Compound; Symmetry; System; Functional; Remark; Result
CdZnO2; Cmc21; (110) surface plane, 9.1 Å thick film; r2SCAN+D3(BJ); doubtful: the cells may differ in a second way, such as a distortion that only some of them made, so their differences needn't come from the stated change; ionization potential (IP) 5.81 eV
Na4Zn2TiSnS2Se6; Cm; -; MACE-MPA-0+D3(BJ) (machine-learned potential); -; "G_VRH 10.35 GPa; Young's modulus (Voigt–Reuss–Hill average) 28.12 GPa; highest Gamma-point phonon wavenumber of the calculated cell 386.9 cm⁻¹; Na2ZnSnSSe3–Na2ZnTiSSe3 mixing energy (Cm endmembers as reference) -1.691 meV/atom; Poisson's ratio from the Hill-averaged bulk and shear moduli 0.358; polycrystalline longitudinal sound velocity 3.426 km s⁻¹"